First-principles data

When a F interstitial (Fᵢ) in c-In₂O₃ (net magnetization 1 μB (q = 0), 0 μB (q = -1)) is calculated with DFT-HSE06 (remark: one vibration describes it poorly; such barriers missed their lab check, and real ones can be far lower), the electron capture barrier E_b (classical, CCD, initial charge state q = 0) is 0.00 eV.

When Ag replacing Hf (AgHf) in ZrHfO₄ (space group Pc, No. 7) (net magnetization 1 μB (q = -2), 0 μB (q = -3)) is calculated with DD-r2SCAN (remark: such barriers missed their lab check, and real ones can be far lower), the electron capture barrier E_b (classical, CCD, initial charge state q = -2) is 1.00 eV and the E_b (Marcus), electron capture, q = -2 is 0.98 eV.

When the N–vacancy complex (NO–VO) in α-Al₂O₃ (space group R3̄c, No. 167) (net spin moment: 0 μB for charge +3, 1 μB for charge +2, metastable defect configuration for charge +3) is calculated with DD-r2SCAN (remark: a lower electronic state was found; the carrier changes its orbital on the way; one vibration describes it poorly; such barriers missed their lab check, and real ones can be far lower), the classical thermal barrier for hole capture from the 1D configuration-coordinate model, starting charge state +2 is 0.19 eV.

We ran DD-r2SCAN on Os replacing Ti (OsTi) in tetragonal TiSrO₃ (net magnetization 2 μB (q = 0), 1 μB (q = -1)) (remark: the carrier changes its orbital on the way; depends on the cell's size; may include a distortion of the host itself; such barriers missed their lab check, and real ones can be far lower) and found that its electron capture barrier E_b (classical, CCD, initial charge state q = 0) is 0.00 eV, its E_b (Marcus), electron capture, q = 0 is 0.00 eV and its Marcus barrier for hole capture in charge state -1 is 2.04 eV.

We ran DFT-HSE06 on the Si–H complex (Si_N–Hᵢ) in beta-Si₃N₄ (space group P6₃/m, No. 176) (N site with Si coordination number 3 and average bond distance 1.74 Å, supercell moment 1 μB for charge -1, 0 μB for charge -2, metastable atomic arrangement for charge -2) (remark: one charge is never the lowest (negative U); the pair isn't bound at some charges; such barriers missed their lab check, and real ones can be far lower) and found that its electron capture barrier E_b (classical, CCD, initial charge state q = -1) is 0.03 eV, its E_b (Marcus), electron capture, q = -1 is 0.02 eV and its Marcus barrier for hole capture in charge state -2 is 2.49 eV.

When the W–H complex (W_Hf–Hᵢ) in monoclinic HfO₂ (net spin moment: 1 μB for charge +2, 2 μB for charge +1, metastable defect configuration for charge +1) is calculated with HISS (remark: the pair isn't bound at some charges; such barriers missed their lab check, and real ones can be far lower), the electron capture barrier E_b (classical, CCD, initial charge state q = +2) is 0.76 eV and the E_b (Marcus), electron capture, q = +2 is 0.78 eV.

We ran DD-r2SCAN on Mn replacing Zr (MnZr) in baddeleyite (ZrO₂) (net magnetization 3 μB (q = 0), 4 μB (q = -1)) (remark: from an extrapolated curve; such barriers missed their lab check, and real ones can be far lower) and found that its electron capture barrier E_b (classical, CCD, initial charge state q = 0) is 1.19 eV.

We ran DFT-r2SCAN on an Ir substitutional (IrSi) in Si (net magnetization 0 μB (q = +1), 1 μB (q = 0)) (remark: the carrier changes its orbital on the way; from an extrapolated curve; such barriers missed their lab check, and real ones can be far lower) and found that its classical thermal barrier for hole capture from the 1D configuration-coordinate model, starting charge state 0 is 0.30 eV.

We ran DFT-HSE06 on Al on Si's site next to interstitial F in 4H-SiC (space group P63mc) (on the hexagonal site of Si, net spin 1 μB at charge -1 and 0 μB at charge -2) (remark: one charge is never the lowest (negative U); the pair isn't bound at some charges; such barriers missed their lab check, and real ones can be far lower) and found that its electron capture barrier E_b (classical, CCD, initial charge state q = -1) is 0.16 eV.

We ran DD-r2SCAN on Cu replacing Y (CuY) in bixbyite Y₂O₃ (Y site with O coordination number 6 and average bond distance 2.28 Å, supercell moment 1 μB for charge +1, 2 μB for charge 0, metastable atomic arrangement for charge 0) (remark: the host also self-traps holes; from an extrapolated curve; such barriers missed their lab check, and real ones can be far lower) and found that its classical thermal barrier for hole capture from the 1D configuration-coordinate model, starting charge state 0 is 0.04 eV.

We ran HISS on the Al–C complex (AlSi–CSi) in α-quartz SiO₂ (net magnetization 2 μB (q = +1), 1 μB (q = 0)) (remark: the carrier changes its orbital on the way; from an extrapolated curve; such barriers missed their lab check, and real ones can be far lower) and found that its classical thermal barrier for hole capture from the 1D configuration-coordinate model, starting charge state 0 is 0.03 eV.

We ran DFT-HSE06 on Ga replacing Ti (GaTi) in rutile TiO₂ (net magnetization 1 μB (q = 0), 0 μB (q = -1)) (remark: depends on the cell's size; the host also self-traps holes; from an extrapolated curve; such barriers missed their lab check, and real ones can be far lower) and found that its classical thermal barrier for hole capture from the 1D configuration-coordinate model, starting charge state -1 is 0.19 eV and its Marcus barrier for hole capture in charge state -1 is 0.19 eV.

We ran DFT-r2SCAN on C replacing O (CO) in hexagonal La₂O₃ (space group P3̄m1, No. 164) (net spin moment: 0 μB for charge +6, 1 μB for charge +5, metastable defect configuration for charge +5) (remark: it has rearranged away from the named sites; one charge is never the lowest (negative U); an unsure charge correction; one vibration describes it poorly; from an extrapolated curve; such barriers missed their lab check, and real ones can be far lower) and found that its electron capture barrier E_b (classical, CCD, initial charge state q = +6) is 0.29 eV.

When Li replacing Al (LiAl) in AlN (net magnetization 1 μB (q = -1), 0 μB (q = -2)) is calculated with DFT-HSE06 (remark: from an extrapolated curve; such barriers missed their lab check, and real ones can be far lower), the classical thermal barrier for hole capture from the 1D configuration-coordinate model, starting charge state -2 is 0.63 eV.

We ran HISS on the vacancy–F complex (Vac_Ga–Fᵢ) in GaN (net magnetization 1 μB (q = +1), 2 μB (q = 0)) (remark: the spin is unsure; may be a broken-symmetry spin state; the same atoms are lower as another defect; such barriers missed their lab check, and real ones can be far lower) and found that its classical thermal barrier for hole capture from the 1D configuration-coordinate model, starting charge state 0 is 0.26 eV and its Marcus barrier for hole capture in charge state 0 is 0.24 eV.